Simulation summary

At the HSE06 level, a pair made of a vacant O site and F incorporated on the O sublattice in theta-aluminum oxide (lowest-energy structure taken separately for each charge) (remark: the supercell may bias an open shell's anisotropy; not checked against measurements) shows a (+1/0) charge transition level above the VBM at -1.5% hydrostatic volume change of 5.811 eV, a (+1/0) charge transition level above the VBM at +1.5% hydrostatic volume change of 5.741 eV, an ε(+1/0) − E_VBM at -2% biaxial (001) strain of 5.765 eV, an ε(+1/0) − E_VBM under [100] uniaxial stress at -1% strain of 5.775 eV and an ε(+1/0) − E_VBM under [100] uniaxial stress at +1% strain of 5.781 eV.
At the HSE06 level, a pair made of N on a lattice site and B on a lattice site in cubic diamond (carbon) (lowest-energy structure taken separately for each charge) shows a (0/-1) charge transition level above the VBM at -1.5% hydrostatic volume change of 4.964 eV, a (0/-1) charge transition level above the VBM at +1.5% hydrostatic volume change of 4.783 eV, an Ev-referenced 0/-1 charge-state transition energy at -2% biaxial strain in the (001) plane, most favourable orientation of 4.876 eV, an Ev-referenced 0/-1 charge-state transition energy at +2% biaxial strain in the (001) plane, most favourable orientation of 4.369 eV, a thermodynamic transition level (0/-1) relative to the valence band maximum, uniaxial stress along [110] giving -1% strain, energetically preferred orientation of 4.798 eV and a thermodynamic transition level (0/-1) relative to the valence band maximum, uniaxial stress along [110] giving +1% strain, energetically preferred orientation of 4.670 eV.
According to HSE06, a vacancy of Al next to a vacancy of N in wurtzite AlN (space group P63mc) (in its lowest form at each charge) (remark: not checked against measurements) has a (0/-1) charge transition level above the VBM at -1.5% hydrostatic volume change of 2.241 eV, a (0/-1) charge transition level above the VBM at +1.5% hydrostatic volume change of 2.395 eV, an ε(0/-1) − E_VBM at -2% biaxial (001) strain of 2.309 eV, an ε(0/-1) − E_VBM at +2% biaxial (001) strain of 2.320 eV, a thermodynamic transition level (0/-1) relative to the valence band maximum, uniaxial stress along [100] giving -1% strain, energetically preferred orientation of 2.329 eV and a thermodynamic transition level (0/-1) relative to the valence band maximum, uniaxial stress along [100] giving +1% strain, energetically preferred orientation of 2.337 eV.
At the HSE06 level, In incorporated on the Si sublattice in 4H-silicon carbide (space group P63mc, No. 186) (lowest-energy structure taken separately for each charge) (remark: not checked against measurements) shows a (0/-1) charge transition level above the VBM at -1.5% hydrostatic volume change of 0.489 eV, a (0/-1) charge transition level above the VBM at +1.5% hydrostatic volume change of 0.473 eV, an ε(0/-1) − E_VBM at -2% biaxial (001) strain of 0.497 eV, an ε(0/-1) − E_VBM at +2% biaxial (001) strain of 0.327 eV, a thermodynamic transition level (0/-1) relative to the valence band maximum, uniaxial stress along [100] giving -1% strain, energetically preferred orientation of 0.467 eV and a thermodynamic transition level (0/-1) relative to the valence band maximum, uniaxial stress along [100] giving +1% strain, energetically preferred orientation of 0.470 eV.